{"formula": "rhombohedral BN", "xc": "rVV10", "bulk elastic modulus [GPa]": 139, "expt.": "bulk modulus = 33.4 GPa (rhombohedral, energy-dispersive XRD)"}